DFT results

| crystal | space group | theory | bare intraband plasma frequency ħω_p [eV] | unscreened plasma energy (minimum over polarisation directions) [eV] | lowest plasmon excitation energy [eV] | LSPR quality factor −ε′/ε″ (λ = 633 nm) | solar absorptance of an opaque sample [%] | luminous transmittance T_lum for a 10 nm thin film [%] |
|---|---|---|---|---|---|---|---|---|
| CaLaIn6 | P4/mmm | r²SCAN | 5.92 | 5.85 | 11.66 | 1.2 | 24 | 22 |